DFT results

r2SCAN+rVV10 predicts that the reaction Si-O + NH3 → Si-NH2 + H-O of one molecule with one Si-O bond in densified vitreous SiO2 (a single typical 1.62 Å bond between the attacked Si (bound to 4 O) and the leaving O (bound to 2 Si, bond angle 137°)) (remark: barely checked against measurements; the glass is a bond-switching model; other bonds change too; probably about 0.2 eV too low, to judge by coupled cluster on molecules; includes the molecule's move from another atom, where it may react more easily; the attacked bond doesn't fully break) has a transition-state energy above the molecule's lowest state beside the bond of 2.35 eV.